Calculated properties

| Compound | Case | Theory | Remark | Result |
|---|---|---|---|---|
| bare Co(0001) | C atom (in C8H10O2Ru; bonded to 2 H, C and Ru; one of 2 alike) of the adsorbed product of the step Ru(dmbd)(CO)3 → Ru(dmbd)(CO)2* + CO* (dmbd = 2,3-dimethylbutadiene), coverage 1.19 per nm² | r2SCAN ΔSCF on r2SCAN+rVV10 geometries | not checked against measurements; the product may have lower forms | core-level C 1s binding-energy shift (relative to C bonded to 2 H, C and Ru in gaseous Ru(dmbd)(CO)3, after adding the adsorbate-free surface's work function) -1.39 eV; initial-state part of the C 1s shift (relative to C bonded to 2 H, C and Ru in gaseous Ru(dmbd)(CO)3, after adding the adsorbate-free surface's work function) 0.75 eV; final-state (screening) part of the C 1s shift (relative to C bonded to 2 H, C and Ru in gaseous Ru(dmbd)(CO)3, after adding the adsorbate-free surface's work function) -2.14 eV |
| α-cristobalite SiO2(101) with OSiMe3 and OH coverages of 2.4 and 2.4 nm⁻² | C atom (in a molecule with no bond to the surface; bonded to H and 2 C) of intact adsorbed acetylacetone (enol), θ = 0.61 nm⁻² | PBEsol ΔSCF on r2SCAN+rVV10 geometries | not checked against measurements; one of several forms of this termination; at best metastable, as a reacted form is lower | core-level C 1s binding-energy shift (relative to C bonded to H and 2 C in gaseous Hacac) -0.38 eV |